Calculated properties

1. calcium rhodium gallium germanide CaRh2GaGe (I4mm, No. 107): SG4 atomic volume 17.7 A^3/atom